DFT results

Crystal	System	Theory	Remark	out-of-plane IR intensity per cell [km/mol]
SiO2(101) (α-cristobalite, 4.9 single silanols/nm²)	band of the bend of CH bonded to two C and Ru (mixed with the Si-O stretch of OH bonded to Ru and Si; the 5th highest in wavenumber of 5 such; 7 modes per cell) at the reacting site before the step O-Ru(C5H5)* + HCOOH → O-Ru(O2CH)* + CpH (earlier: RuCp2 binds at O-H and loses Cp as CpH), 1.6 nm² cell	DFT (PBEsol)	not checked against measurements	79
otherwise H-terminated Si(110)	band of the symmetric Si-H stretch of SiH2 bonded to Cl and Si (one mode per cell) at the reacting site after the step SiH2Cl2(g) → SiH2Cl* + Cl* (at two bonded surface atoms (bare Si and bare Si)), 1.3 nm² cell	r2SCAN+rVV10	not checked against measurements; the product may have lower forms	1.6
β-Si3N4(0001) with 6.0 NH2 and 6.0 NH per nm²	band of the Si-N stretch of NH2 bonded to Si (mixed with the motion of the slab's own bonds; 4 modes per cell) at the reacting site before the step Ru(chd)(CO)3 → Ru(chd)(CO)2* + CO (chd = 1,3-cyclohexadiene), 1.5 nm² cell	rev-vdW-DF2	not checked against measurements	78
clean (0001) surface of ruthenium	band of the rock of CH3 bonded to Al (the lower in wavenumber of 2 such; one mode per cell) at the reacting site after the step AlMe2(OiPr) → AlMe(OiPr)* + Me*, 1.0 nm² cell	r2SCAN+rVV10	not checked against measurements; the product may have lower forms	0.2
amorphous InGaZnO4 with 6.9 OH per nm²	band of the symmetric Si-O stretch of O bonded to C and Si (mixed with the O-C stretch of CH2 bonded to C and O; Ga-O stretch of O bonded to Ga and Si; one mode per cell) at the reacting site after the step O-H* + Si(OEt)4 → O-Si(OEt)3* + EtOH, 1.2 nm² cell	r2SCAN+rVV10	not checked against measurements; one small patch, and a learned potential made the glass; the product may have lower forms	1.1
hydroxylated monoclinic HfO2(-111) slab carrying 2.3 bridging and 2.3 terminal OH groups per square nanometer	band of the torsion of CH3 bonded to C (mixed with the skeletal bend at Ga bonded to two C and two O; one mode per cell) at the reacting site after the step O-H* + GaEt3 → O-GaEt2* + C2H6, 1.3 nm² cell	r2SCAN+rVV10	not checked against measurements; the product may have lower forms	1.4
clean (110) surface of molybdenum	band of the C-C stretch of CH2 bonded to C and two Mo (mixed with the wag of CH2 bonded to C and two Mo; one mode per cell) at the reacting site after the step Et* → CH2=CH2* + H* (earlier: Et is adsorbed alone), 1.1 nm² cell	r2SCAN+rVV10	not checked against measurements; the product may have lower forms	0.5